Simulation summary

| formula | space group | system | functional | result | experimental value |
|---|---|---|---|---|---|
| Ba₂₄N₇HF₂₄ | Cm | - | r2SCANh | calculated band gap 0.67 eV | - |
| MgPTe₃ | R3̄ | - | r2SCAN+rVV10 | formation energy -0.38 eV/atom | - |
| BiNaTe₂ | R3̄m | - | r2SCAN meta-GGA | net magnetic moment 0.00 μB/atom | - |
| Ti4Sn2O9 | P321 | - | r2SCAN meta-GGA | density 4.52 g/cm³; energy above competing phases 113 meV/atom; cohesive energy 6.12 eV/atom; states at Fermi level 0.35 per eV per atom | - |
| Be₄PoSe₃ | Pmn2₁ | - | HSE06 hybrid DFT | calculated band gap 1.95 eV | - |
| Mo₂W₃Mg₄N₁₀H₂ | P6₃/mmc | - | HSE06 hybrid DFT | calculated least direct gap 2.36 eV; calculated band gap with spin-orbit coupling 1.09 eV | - |
| Nb2ReNi9 | C2/m | - | r2SCAN meta-GGA | volume 11.8 Å³/atom | - |
| wurtzite LiBr | - | - | r2SCAN+rVV10 | shear modulus 7 GPa; Young's modulus 19 GPa | LiBr (NaCl structure, Fm-3m): Young's modulus = 37.67 GPa (polycrystal, 298 K, Voigt-Reuss-Hill average of single-crystal constants, from single-crystal elastic constants); LiBr (rock salt, Fm-3m): shear modulus = 15.06 GPa (295 K, Hill average of single-crystal elastic constants, ultrasonic pulse) |
| K2TeO3 | P-3 | - | HSE06 hybrid DFT | calculated least direct gap 4.98 eV; calculated band gap with spin-orbit coupling 4.73 eV | - |
| ordered GeTe₀.₅Se₀.₅ | P6₃mc | - | HSE06 hybrid DFT | calculated band gap 0.40 eV | - |
| Cu₉Mg₁₆Si₂ | P312 | no spin | r2SCAN meta-GGA | density 3.70 g/cm³; cohesive energy 2.76 eV/atom; states at Fermi level 0.261 per eV per atom | - |
| V₄Al₆Ca₅O₂₄ | I4₁22 | - | HSE06 hybrid DFT | net magnetic moment 0.00 μB/atom | - |